{"compound": "amorphous InGaZnO4 (cooled at 270 K/ps)", "system": "O atom (bonded to 2 Ga and 1 Zn; 3.70 Å from the defect) at interstitial H (charge -1; as H on metal; nearest metals Zn at 1.7 Å, In at 2.0 Å, Zn at 2.1 Å, Ga at 2.7 Å and Ga at 3.4 Å)", "method": "LAK on r²SCAN geometries", "remark": "such values missed their lab check; a learned potential made the glass; usually not the lowest form at this charge", "¹⁷O quadrupolar coupling constant C_Q [MHz]": 5.78}
{"compound": "amorphous 2:1:1 indium-gallium-zinc oxide", "system": "O atom (of a hydroxyl; neighbours Zn at 2.06 Å (which has 5 O), Ga at 2.08 Å (5 O), In at 2.12 Å (6 O); H at 0.997 Å; 1.0 Å from the defect) at interstitial H (charge +1; as a hydroxyl; nearest metals Zn at 2.5 Å, Ga at 2.5 Å, In at 2.6 Å, Ga at 2.7 Å and In at 2.8 Å)", "method": "r2SCAN", "remark": "such values missed their lab check; a learned potential made the glass", "¹⁷O quadrupolar coupling constant C_Q [MHz]": -4.35, "EFG asymmetry parameter η": 0.22}
{"compound": "amorphous 5:1:3 indium-gallium-zinc oxide", "system": "O atom (bonded to 3 In and 1 Zn; 3.17 Å from the defect) at an O vacancy holding two H (charge +2; as one H on metal and a hydroxyl; the missing O was bonded to 3 In and 1 Zn; nearest metals In at 2.1 Å, In at 2.1 Å, In at 2.6 Å, Zn at 2.7 Å and In at 3.6 Å)", "method": "HSE06 on r²SCAN geometries", "remark": "such values missed their lab check; a learned potential made the glass; includes a lasting rearrangement of the glass", "¹⁷O quadrupolar coupling constant C_Q [MHz]": 2.88}
{"compound": "amorphous 5:1:6 indium-gallium-zinc oxide", "system": "O atom (bonded to 4 Zn at 1.98 to 2.12 Å), non-defective cell, melt-quench realization 3", "method": "r²SCAN with semicore states", "remark": "such values missed their lab check; a learned potential made the glass", "¹⁷O quadrupolar coupling constant C_Q [MHz]": 3.67}
{"compound": "amorphous Ga2O3", "system": "O atom (bonded to 3 Ga at 1.83 to 1.93 Å) (the lower in coupling of 2 such), defect-free, quenched sample 2", "method": "LAK on r²SCAN geometries", "remark": "such values missed their lab check; a learned potential made the glass", "¹⁷O quadrupolar coupling constant C_Q [MHz]": 5.68}
{"compound": "amorphous In2O3", "system": "O atom (bonded to 3 In; 2.89 Å from the defect) at an O vacancy holding one H (charge +1; as H on metal; the missing O was bonded to 3 In; nearest metals In at 2.2 Å, In at 2.2 Å, In at 2.3 Å, In at 3.8 Å and In at 3.8 Å)", "method": "LAK on r²SCAN geometries", "remark": "such values missed their lab check; a learned potential made the glass", "¹⁷O quadrupolar coupling constant C_Q [MHz]": 5.21}
{"compound": "amorphous 4:1:1 indium-gallium-zinc oxide", "system": "O atom (bonded to 3 In and 1 Zn at 2.05 to 2.24 Å), non-defective cell, melt-quench realization 2", "method": "HSE06 on r²SCAN geometries", "remark": "such values missed their lab check; a learned potential made the glass", "¹⁷O quadrupolar coupling constant C_Q [MHz]": 1.96}
{"compound": "a-In-Ga-O (cation ratio In:Ga = 1:2)", "system": "O atom (bonded to 2 In and 2 Ga; 3.05 Å from the defect) at interstitial H (charge +1; as a hydroxyl; nearest metals Ga at 2.5 Å, Ga at 2.5 Å, Ga at 2.7 Å, Ga at 3.3 Å and Ga at 3.5 Å)", "method": "r2SCAN", "remark": "such values missed their lab check; a learned potential made the glass", "¹⁷O quadrupolar coupling constant C_Q [MHz]": -2.88, "EFG asymmetry parameter η": 0.78}
{"compound": "amorphous 1:1:4 indium-gallium-zinc oxide", "system": "O atom (bonded to 1 In, 1 Ga and 2 Zn at 1.84 to 2.35 Å), non-defective cell, melt-quench realization 4", "method": "r²SCAN with semicore states", "remark": "such values missed their lab check; a learned potential made the glass; the sign means little, as η is near 1", "¹⁷O quadrupolar coupling constant C_Q [MHz]": -2.16}
{"compound": "amorphous 2:2:1 indium-gallium-zinc oxide", "system": "O atom (bonded to 2 In and 1 Ga; to 1 In and 2 Ga without the defect; 1.82 Å from the defect) at interstitial H (charge -1; as a hydroxyl; nearest metals Zn at 2.6 Å, In at 2.7 Å, In at 2.8 Å, In at 3.0 Å and Ga at 3.2 Å)", "method": "LAK on r²SCAN geometries", "remark": "such values missed their lab check; a learned potential made the glass; metals trap two of the electrons, and in HSE06 such forms are almost never as stable as charge +1; includes a lasting rearrangement of the glass", "¹⁷O quadrupolar coupling constant C_Q [MHz]": -1.80}
{"compound": "amorphous 1:4:1 indium-gallium-zinc oxide", "system": "O atom (bonded to 3 Ga; 2.70 Å from the defect) at an O vacancy holding two H (charge 0; as two H on metals; the missing O was bonded to 1 In and 2 Ga; nearest metals Ga at 2.1 Å, Ga at 2.4 Å, In at 2.5 Å, Ga at 2.9 Å and Ga at 3.3 Å)", "method": "r2SCAN", "remark": "such values missed their lab check; a learned potential made the glass", "¹⁷O quadrupolar coupling constant C_Q [MHz]": 5.65, "EFG asymmetry parameter η": 0.82}
{"compound": "amorphous 1:1:2 indium-gallium-zinc oxide", "system": "O atom (bonded to 1 In, 1 Ga and 2 Zn; 3.35 Å from the defect) at an O vacancy (charge 0; the missing O was bonded to 1 Ga and 3 Zn; nearest metals Ga at 1.4 Å, Zn at 1.7 Å, Zn at 2.0 Å, Zn at 2.2 Å and In at 2.9 Å)", "method": "HSE06 on r²SCAN geometries", "remark": "such values missed their lab check; a learned potential made the glass", "¹⁷O quadrupolar coupling constant C_Q [MHz]": 1.84}
{"compound": "amorphous In-Ga-Zn oxide (In:Ga:Zn = 1:3:6)", "system": "O atom (bonded to 2 In, 1 Ga and 1 Zn; 3.75 Å from the defect) at interstitial H (charge +1; as a hydroxyl; nearest metals Ga at 2.4 Å, In at 2.6 Å, In at 2.6 Å, Zn at 2.7 Å and Zn at 2.9 Å)", "method": "LAK on r²SCAN geometries", "remark": "such values missed their lab check; a learned potential made the glass", "¹⁷O quadrupolar coupling constant C_Q [MHz]": 4.92}
{"compound": "a-In-Zn-O (cation ratio In:Zn = 1:3)", "system": "O atom (bonded to 2 In and 2 Zn; 3.13 Å from the defect) at interstitial H (charge +1; as a hydroxyl; nearest metals Zn at 2.5 Å, Zn at 2.5 Å, Zn at 2.5 Å, Zn at 2.6 Å and Zn at 2.7 Å)", "method": "r2SCAN", "remark": "such values missed their lab check; a learned potential made the glass", "¹⁷O quadrupolar coupling constant C_Q [MHz]": -1.89, "EFG asymmetry parameter η": 0.44}
{"compound": "amorphous Ga-Zn oxide (Ga:Zn = 1:2)", "system": "O atom (bonded to 2 Ga and 1 Zn at 1.82 to 1.94 Å), defect-free, quenched sample 2", "method": "LAK on r²SCAN geometries", "remark": "such values missed their lab check; a learned potential made the glass", "¹⁷O quadrupolar coupling constant C_Q [MHz]": 4.26}
{"compound": "amorphous 4:2:3 indium-gallium-zinc oxide", "system": "O atom (bonded to 2 In and 1 Zn at 1.99 to 2.04 Å), non-defective cell, melt-quench realization 2", "method": "HSE06 on r²SCAN geometries", "remark": "such values missed their lab check; a learned potential made the glass", "¹⁷O quadrupolar coupling constant C_Q [MHz]": 6.20}
{"compound": "a-Ga-Zn-O (cation ratio Ga:Zn = 1:1)", "system": "O atom (bonded to 1 Ga and 2 Zn; 3.77 Å from the defect) at an O vacancy (charge 0; the missing O was bonded to 1 Ga and 3 Zn; nearest metals Ga at 1.6 Å, Zn at 1.8 Å, Zn at 2.5 Å, Zn at 2.7 Å and Ga at 3.6 Å)", "method": "HSE06 on r²SCAN geometries", "remark": "such values missed their lab check; a learned potential made the glass", "¹⁷O quadrupolar coupling constant C_Q [MHz]": 5.41}
{"compound": "amorphous 2:1:3 indium-gallium-zinc oxide", "system": "O atom (bonded to 4 Zn; 3.08 Å from the defect) at an O vacancy (charge +2; the missing O was bonded to 2 In, 1 Ga and 1 Zn; nearest metals In at 2.4 Å, In at 2.5 Å, Zn at 2.6 Å, Ga at 2.8 Å and Zn at 2.9 Å)", "method": "r2SCAN", "remark": "such values missed their lab check; a learned potential made the glass", "¹⁷O quadrupolar coupling constant C_Q [MHz]": 2.38, "EFG asymmetry parameter η": 0.58}
{"compound": "amorphous 3:2:1 indium-gallium-zinc oxide", "system": "O atom (bonded to 1 In, 1 Ga and 1 Zn; 3.23 Å from the defect) at interstitial H (charge +1; as a hydroxyl; nearest metals Ga at 2.4 Å, Zn at 2.5 Å, Ga at 3.1 Å, In at 3.2 Å and Zn at 3.7 Å)", "method": "HSE06 on r²SCAN geometries", "remark": "such values missed their lab check; a learned potential made the glass", "¹⁷O quadrupolar coupling constant C_Q [MHz]": -3.46}
{"compound": "amorphous 1:3:2 indium-gallium-zinc oxide", "system": "O atom (bonded to 1 In and 2 Ga at 1.89 to 2.16 Å), non-defective cell, melt-quench realization 1", "method": "LAK on r²SCAN geometries", "remark": "such values missed their lab check; a learned potential made the glass", "¹⁷O quadrupolar coupling constant C_Q [MHz]": 4.20}
{"compound": "amorphous 3:1:2 indium-gallium-zinc oxide", "system": "O atom (bonded to 1 In, 1 Ga and 2 Zn at 1.90 to 2.48 Å), non-defective cell, melt-quench realization 5", "method": "r2SCAN", "remark": "such values missed their lab check; a learned potential made the glass", "¹⁷O quadrupolar coupling constant C_Q [MHz]": 3.39, "EFG asymmetry parameter η": 0.71}
{"compound": "amorphous In-Ga oxide (In:Ga = 1:5)", "system": "O atom (bonded to 3 Ga; 2.38 Å from the defect) at interstitial H (charge -1; as H on metal; nearest metals Ga at 1.5 Å, Ga at 2.8 Å, Ga at 3.1 Å, Ga at 3.3 Å and In at 3.4 Å)", "method": "LAK on r²SCAN geometries", "remark": "such values missed their lab check; a learned potential made the glass; usually not the lowest form at this charge", "¹⁷O quadrupolar coupling constant C_Q [MHz]": 5.81}
{"compound": "a-In-Zn-O (cation ratio In:Zn = 1:1)", "system": "O atom (of a hydroxyl; neighbours Zn at 2.14 Å (which has 4 O), In at 2.19 Å (5 O), In at 2.23 Å (6 O); H at 1.022 Å; 1.02 Å from the defect) at interstitial H (charge -1; as a hydroxyl; nearest metals Zn at 2.5 Å, In at 2.6 Å, In at 2.7 Å, Zn at 2.8 Å and In at 2.8 Å)", "method": "LAK on r²SCAN geometries", "remark": "such values missed their lab check; a learned potential made the glass; it may ionize in a larger cell; metals trap two of the electrons, and in HSE06 such forms are almost never as stable as charge +1; includes a lasting rearrangement of the glass", "¹⁷O quadrupolar coupling constant C_Q [MHz]": -2.93, "EFG asymmetry parameter η": 0.72}
{"compound": "amorphous 3:1:1 indium-gallium-zinc oxide", "system": "O atom (bonded to 2 In and 2 Ga; 3.41 Å from the defect) at interstitial H (charge +1; as a hydroxyl; nearest metals Ga at 2.5 Å, Zn at 2.6 Å, In at 2.7 Å, In at 2.9 Å and In at 3.1 Å)", "method": "r2SCAN", "remark": "such values missed their lab check; a learned potential made the glass", "¹⁷O quadrupolar coupling constant C_Q [MHz]": 1.17, "EFG asymmetry parameter η": 0.65}
{"compound": "a-In-Ga-O (cation ratio In:Ga = 3:1)", "system": "O atom (bonded to 3 In; 2.52 Å from the defect) at interstitial H (charge -1; as H on metal; nearest metals In at 1.8 Å, In at 2.1 Å, In at 3.1 Å, In at 3.5 Å and In at 3.7 Å)", "method": "r2SCAN", "remark": "such values missed their lab check; a learned potential made the glass; usually not the lowest form at this charge", "¹⁷O quadrupolar coupling constant C_Q [MHz]": 3.34, "EFG asymmetry parameter η": 0.28}
{"compound": "amorphous Ga-Zn oxide (Ga:Zn = 1:5)", "system": "O atom (bonded to 4 Zn; 2.97 Å from the defect) at interstitial H (charge +1; as a hydroxyl; nearest metals Zn at 2.4 Å, Zn at 2.6 Å, Zn at 2.6 Å, Zn at 3.0 Å and Ga at 3.0 Å)", "method": "r2SCAN", "remark": "such values missed their lab check; a learned potential made the glass", "¹⁷O quadrupolar coupling constant C_Q [MHz]": -1.68, "EFG asymmetry parameter η": 0.70}
{"compound": "amorphous 2:1:2 indium-gallium-zinc oxide", "system": "O atom (bonded to 3 In and 1 Zn at 1.95 to 2.26 Å), non-defective cell, melt-quench realization 2", "method": "LAK on r²SCAN geometries", "remark": "such values missed their lab check; a learned potential made the glass", "¹⁷O quadrupolar coupling constant C_Q [MHz]": 1.79}
{"compound": "amorphous In-Ga-Zn oxide (In:Ga:Zn = 10:1:1)", "system": "O atom (bonded to 3 In and 1 Ga; 2.89 Å from the defect) at interstitial H (charge +1; as a hydroxyl; nearest metals In at 2.6 Å, In at 2.7 Å, In at 2.8 Å, Ga at 3.0 Å and In at 3.2 Å)", "method": "r2SCAN", "remark": "such values missed their lab check; a learned potential made the glass", "¹⁷O quadrupolar coupling constant C_Q [MHz]": -2.35, "EFG asymmetry parameter η": 0.36}
{"compound": "amorphous In-Ga oxide (In:Ga = 1:1)", "system": "O atom (bonded to 2 In and 2 Ga at 1.88 to 2.40 Å), defect-free, quenched sample 4", "method": "LAK on r²SCAN geometries", "remark": "such values missed their lab check; a learned potential made the glass", "¹⁷O quadrupolar coupling constant C_Q [MHz]": -2.05}